DFT results

Q: What does HISS give for the (11-20) face of Zr-Pd-Ni-Al compound Zr2Pd3NiAl2 (P3m1) (film 4.2 angstroms in thickness) (remark: doubtful: it includes the strain energy of another functional's geometry)?
A: The specific surface energy is 1.88 J/m².

Task: estimate the DFT-LDA result for a nanosheet of rhodium gallium selenide (RhGaSe3) (P2_1/m) (number of layers: 2).
Answer: theoretical Eg (direct) 0.649 eV

Q: What does r2SCAN+D3(BJ) give for a substitutional Y impurity at the Nb site (YNb) (site 2 of 2) in niobium selenide (NbSe2) (P6_3/mmc) (1 out of 12)?
A: The lattice parameter a is 3.523 Å, the c-axis length is 24.95 Å, the average distance from the impurity site to the 6 nearest atoms is 2.790 Å and the per-atom volume change ΔV/V0 is 2.856 %.

Q: What does r2SCAN meta-GGA give for the (101) surface of Ti3Pd2 (P4/mmm) (8.4 Å film) (remark: doubtful: it includes the strain energy of another functional's geometry)?
A: The specific surface energy is 2.01 J/m².

Task: estimate the vdW-DF2 result for the (110) face of SnGe2Se2Te (Cmc2_1) (film 11.4 angstroms in thickness) (remark: doubtful: it includes the strain energy of another functional's geometry).
Answer: specific surface energy 0.13 J/m²

Task: estimate the DFT (PBEsol) result for a neutral Al vacancy (VAl) in magnesium aluminum boride (Mg3AlB8) (P6/mmm) (48-atom supercell, referenced to the pure elements).
Answer: formation energy 2.36 eV

Q: What does PET-MAD-S 1.6 (machine-learned potential) give for the Ba-Pt-Ga compound BaPtGa3 (I4mm)?
A: The Voigt–Reuss–Hill shear modulus is 29.52 GPa, the isotropic Young's modulus in the Voigt–Reuss–Hill (VRH) scheme is 77.20 GPa, the elastic modulus C11 is 112.9 GPa, the elastic modulus C12 is 23.88 GPa, the elastic modulus C13 is 57.16 GPa and the elastic modulus C33 is 104.2 GPa.

Q: What does r2SCAN meta-GGA give for Sc4Mn4SiGe3 (Pm) (remark: not the ground state)?
A: The heat of formation is -0.68 eV per atom.

Q: What does DFT (PBEsol) give for Cu substituting for Au in Pd2AuZn (P4/mmm) (1 in 8)?
A: The substitution energy E_sub is 0.18 eV.

Task: estimate the vdW-DF3-opt2 result for the (101) face of Hf-Fe-Pt compound Hf4FePt (P4/mcc) (film 4.2 angstroms in thickness).
Answer: D(E) averaged from about 0.2 eV below to about 0.2 eV above EF 1.245 states/eV per atom

Q: What does HISS give for a substitutional O impurity at the S site (OS) (site 2 of 2) in yttrium aluminum sulfide (Y4AlS3) (Cmmm) (1 out of 12)?
A: The D(E) averaged from about 0.4 eV below to about 0.4 eV above EF is 0.283 states/eV per atom.

Q: What does r2SCAN meta-GGA give for H substituting for O (site 4 of 4) in Al2SiO5 (Pnnm) (1 in 20)?
A: The theoretical largest Eg near the Fermi energy is 2.948 eV and the theoretical energy separation between the highest filled and lowest empty states is 1.560 eV.
When undoped Al2SiO5 (andalusite, Pnnm) is measured, the band gap is 9.2 eV (300 K, normal-incidence specular reflectance).

Q: What does DFT (PBEsol) give for the (001) face of tantalum rhodium phosphide (TaRhP) (Pnma) (film 10.7 angstroms in thickness)?
A: The work function is 4.39 eV.

Q: What does HSE12 give for a nanosheet of HBiSe2O6 (Cmc2_1) (number of layers: 2) (remark: doubtful)?
A: The electron affinity χ is 2.32 eV.

Task: estimate the DFT (PBEsol) result for a substitutional Cd impurity at the In site (CdIn) (site 2 of 3) in indium gallium aluminum antimonide (In2GaAlSb4) (P-4m2) (1 out of 8) (remark: doubtful).
Answer: M_tot per cell 0.407 μ_B and max. atomic spin moment ms 0.041 μ_B

Task: estimate the r2SCAN+D3(BJ) result for GaAl4PAs4 (Imm2) (remark: doubtful: it includes the strain energy of another functional's geometry).
Answer: heat of formation -0.58 eV per atom